formula, case, functional, remark, areal density of O(film)–Pd(electrode) contacts [per nm²], shortest distance from a film oxygen atom to an electrode palladium atom [Å], average O(film)–Pd(electrode) contact distance [Å], areal density of Hf(film)–Pd(electrode) contacts [per nm²], shortest distance from a film hafnium atom to an electrode palladium atom [Å], average Hf(film)–Pd(electrode) contact distance [Å]
orthorhombic (Pca2_1) HfO2(001) ferroelectric capacitor with Pd(111) electrodes at zero bias, "8 cation planes thick, fcc Pd strained to fit the film, abrupt single-domain model, polarization counted from cubic fluorite, at the interface that the polarization points away from", r2SCAN+rVV10, not checked against measurements; the electrode is strained by up to 5.3%; an electrode reconstructed, 15.3, 2.13, 2.16, 19.1, 2.95, 3.31